Calculated properties

crystal  symmetry  system  method  energy relative to the unstrained cell [meV/atom]  mean in-plane stress, positive in tension [GPa]
orthorhombic Cd$_{3}$PbSeTe$_{3}$  Pmm2, orthorhombic  biaxially strained by +1% in the (001) plane  PET-OMat-S (machine-learned potential)  0.550  0.238